Computed values

BaSrHfPtO$_6$ [Cm, monoclinic] by MS0 -> ΔH$_{mix}$ relative to Sr$_2$HfPtO$_6$ (C2/m) and Ba$_2$HfPtO$_6$ (C2/m) 9.965 meV atom⁻¹